DFT results

[transition-state theory on RPBE with PBEsol's prefactor] isolated Cu adatom on Ru(0001) covered with 0.25 ML of N (remark: not checked against measurements; the added element's arrangement is assumed): per-path rate constant for hopping in the lowest-barrier direction at 25 °C = 3.9e+08 s⁻¹, per-path rate constant for hopping in the lowest-barrier direction at 100 °C = 2.2e+09 s⁻¹, per-path rate constant for hopping in the lowest-barrier direction at 250 °C = 1.5e+10 s⁻¹, per-path rate constant for hopping in the lowest-barrier direction at 400 °C = 4.6e+10 s⁻¹
[transition-state theory on RPBE with r2SCAN+rVV10's prefactor] a single Bi adatom on Mo(110) (remark: the same calculation in r2SCAN+rVV10 missed its lab check on barriers): per-path rate constant for hopping in the lowest-barrier direction at 25 °C = 28000 s⁻¹, per-path rate constant for hopping in the lowest-barrier direction at 100 °C = 990000 s⁻¹, per-path rate constant for hopping in the lowest-barrier direction at 250 °C = 5.7e+07 s⁻¹, per-path rate constant for hopping in the lowest-barrier direction at 400 °C = 5.4e+08 s⁻¹